Computed values

formula & space group & case & theory & remark & result \\
\hline
Ag2Bi2O2SeS & P4mm & electrons & r²SCAN with spin–orbit coupling & The undoped crystal's own electrons and holes change the coefficient by 10 μV/K or more up to 10¹⁸ per cm³ at 600 K and up to 10¹⁹ at 900 K, and the second set's often at heavier doping and lower temperature too. Those values hang on the gap, and on giving electrons and holes the same relaxation time. r2SCAN usually makes a gap too narrow. HSE06 gives these bands a gap of 0.92 eV & S at carrier concentration 1e+18 cm⁻³ and T = 300 K -318 uV/K; S at carrier concentration 1e+19 cm⁻³ and T = 300 K -142 uV/K; S at carrier concentration 1e+20 cm⁻³ and T = 300 K -56 uV/K \\
rhombohedral ZrS$_2$ (zirconium disulfide) & R$\bar{3}$m & temp. 300 K & r²SCAN+rVV10 & - & median MFP of heat-carrying phonons 68 nm; κ-weighted median phonon speed 3.7 km/s; τ$_{median}$ of heat-conducting phonons 17 ps \\